Calculated properties

| Compound | Symmetry | Theory | V/N [Å^3/atom] |
|---|---|---|---|
| LuScNb2O8 | I-4m2, no. 119 | r2SCAN | 13.5 |